Formula	Case	Theory	Remark	Result
methylated amorphous SiO2 (a model of SiOCH), with 2.8 Si-CH3 and 1.4 OH per nm²	reaction O-H* + Si(NCO)4 → O-Si(NCO)3* + HNCO, 1.45 nm² cell, gas at 10 Pa	transition-state theory on optB88-vdW//r2SCAN+rVV10	not checked against measurements; one patch of a glass that a learned potential made; the slab may have a lower form	activation energy from the local Arrhenius slope for gaseous product desorption at 250 °C 0.46 eV; log10 k in s⁻¹ for the product desorption step at 250 °C 10.9
a-HfO2 (6.7 OH/nm²)	reaction O-[C4H12NSi]* + MoO2Cl2 → O-MoO2Cl* + [C4H12NSi]Cl at a full inhibitor layer of bis(dimethylamino)dimethylsilane (bound by SiMe2(NMe2)2 + H* → SiC4H12N* + C2H7N; 1.7 per nm²), less one molecule per cell,, 1.19 nm² periodic slab, gas held at 10 Pa	transition-state theory on optB88-vdW//r2SCAN+rVV10	not checked against measurements; one patch of a glass that a learned potential made; with estimated vibrations	log10 of the rate constant from the adsorbed state in s⁻¹ at 400 °C -1.5
clean TiN(100)	reaction Ru(tmm)(CO)3 → Ru(tmm)(CO)2* + CO* (Ru(tmm)(CO)3 = tricarbonyl(trimethylenemethane)ruthenium) at a full inhibitor layer of isopropanol (bound by iPrOH → C3H7O* + ½ H2; 5.0 per nm²), less one molecule per cell,, 1.78 nm² of surface per supercell	r2SCAN+rVV10	not checked against measurements; from a constrained structure, not a true saddle; its electronic state is in doubt; the top may be a constrained point on the way into the layer	barrier height measured from the adsorbed state 1.23 eV
bare Cu(111)	H2O adsorbed on a full inhibitor layer of 1,2,4-triazole (bound by triazole → C2H2N3* + ½ H2; 5.4 per nm²), 1.48 nm² cell	r2SCAN+rVV10	includes a rearrangement of the surface	change in the surface-normal dipole moment per cell on adsorption, positive if its positive end is on the vacuum side 0.04 e Å; adsorption-induced work function change -0.04 eV; adsorption-energy ZPE correction 0.11 eV; molar entropy of adsorption (harmonic) at 250 °C and 1 bar -154 J/(mol K)
a-Si3N4 with 4.3 NH2/nm² and 4.3 NH/nm²	reaction [C6H5O]* + HfCl4 → Cl* + [C6H5O]HfCl3 at a full inhibitor layer of phenol (bound by phenol → C6H5O* + H*; 1.7 per nm²), 1.16 nm² of surface per supercell	r2SCAN+rVV10	not checked against measurements; its edge-sharing tetrahedra may be unusually reactive; one patch of a glass that a learned potential made; the slab has a lower form	energy of the transition state with respect to the separated reactants 0.13 eV; barrier height measured from the adsorbed state 2.10 eV; reaction energy before product desorption, relative to the separated reactants -0.69 eV; E(separated products) − E(separated reactants) 0.44 eV
bare noncrystalline Al2O3	reaction Ru(tmm)(CO)3 → Ru(tmm)(CO)2* + CO (Ru(tmm)(CO)3 = tricarbonyl(trimethylenemethane)ruthenium), 1.11 nm² of surface per supercell	r2SCAN+rVV10	one patch of a glass that a learned potential made	interatomic distance across the newly formed Ru–O bond in the relaxed product 2.08 Å
clean (110) surface of tungsten	reaction CH3S* + H2O → MeSH + OH* at a full inhibitor layer of methanethiol (bound by MeSH → CH3S* + ½ H2; 8.1 per nm²), 1.48 nm² of surface per supercell	optB88-vdW//r2SCAN+rVV10	r2SCAN+rVV10 missed its lab check on layers' densities and losses; other bonds change too	E(separated products) − E(separated reactants) 0.68 eV
OH-terminated a-MoO3 (4.1 OH/nm²) as a model for molybdenum native oxide	reaction C6H11O* + H2O → C6H12O + OH* at a full inhibitor layer of 3-hexyne (bound by hexyne + H* → C6H11*; 2.7 per nm²), 1.46 nm² of surface per supercell	rev-vdW-DF2//r2SCAN+rVV10	r2SCAN+rVV10 missed its lab check on layers' densities and losses; a higher saddle may lie on the way; one patch of a glass that a learned potential made; the reference surface relaxed to a lower form	energy of the transition state with respect to the separated reactants 0.86 eV
clean (10-10) surface of ruthenium	MoF6 adsorbed, 0.92 nm² of surface per supercell	transition-state theory on rev-vdW-DF2//r2SCAN+rVV10	this method missed its lab check on desorption; its electronic state is in doubt; r2SCAN+rVV10's magnetism here may be an artefact	activation energy for molecular desorption from the Arrhenius equation at 250 °C 2.66 eV; log10 of the rate coefficient for molecular desorption in s⁻¹ at 150 °C -14.1; log10 of the rate coefficient for molecular desorption in s⁻¹ at 250 °C -8.0; log10 of the rate coefficient for molecular desorption in s⁻¹ at 350 °C -3.9; log10 of the rate coefficient for molecular desorption in s⁻¹ at 450 °C -1.0
OH/H-terminated Si(100)-(2×1) (one of each per dimer, all OH on the same side of the dimer row)	reaction O-H* + Hf(NEtMe)4 → O-Hf(NEtMe)3* + HNEtMe (Hf(NEtMe)4 = tetrakis(ethylmethylamido)hafnium), 1.18 nm² periodic slab, gas held at 10 Pa	transition-state theory on r2SCAN+rVV10	this method missed its lab check on sticking probabilities; an upper limit; no saddle was found	log10 of the reactive sticking probability at 250 °C 0.0